[r²SCAN+D3(BJ)] HfTiS2Se2 [P-3m1], +1% biaxial strain in the (0001) plane: out-of-plane strain ε_⊥ for the (0001) orientation = -0.495 %
[DFT (r2SCAN)] Sn2Ge2Si3 [R3m], +0.8% biaxial strain in the (0001) plane: out-of-plane strain ε_⊥ for the (0001) orientation = -0.314 %
[DFT (r2SCAN)] ordered Sn0.5Si0.5O2 [P312], +3% biaxial strain in the (0001) plane: out-of-plane strain ε_⊥ for the (0001) orientation = -1.724 %
[DFT (r2SCAN)] W5MoN6 [P3m1], +2% biaxial strain in the (0001) plane: out-of-plane strain ε_⊥ for the (0001) orientation = -1.412 %
[DFT (r2SCAN)] R-phase NiTi [P-3], -1% biaxial strain in the (0001) plane: out-of-plane strain ε_⊥ for the (0001) orientation = 1.383 %
[hybrid DFT (HSE06)] NaFeAlH6 [P312], +1.5% biaxial strain in the (0001) plane: out-of-plane strain ε_⊥ for the (0001) orientation = -0.887 %
[DFT (r2SCAN)] BaSr2Ti3O9 [P-3m1], +2.4% biaxial strain in the (0001) plane: out-of-plane strain ε_⊥ for the (0001) orientation = -1.303 %
[DFT (r2SCAN)] V8Ga4BC3 [R3m], -1.6% biaxial strain in the (0001) plane: out-of-plane strain ε_⊥ for the (0001) orientation = 1.052 %